Calculated properties

Crystal & Symmetry & Case & Method & Formation energy E$_f$ [eV] \\
\hline
ZrHf$_3$C$_2$N$_2$ & P4mm & $\mathrm{V_{Hf}}^{×}$ (site 3 of 3), 32-atom cell, from the pure elements & SevenNet-0 (machine-learned potential) & 3.7 \\